Simulation summary

gaseous GaCl2(OH)⁺, doublet, cation of: dichloro(hydroxo)gallium by ωB97X-D3(BJ) -> E_ZPE 0.413 eV, lowest harmonic vibrational wavenumber 91 cm⁻¹, highest harmonic vibrational frequency 3704 cm⁻¹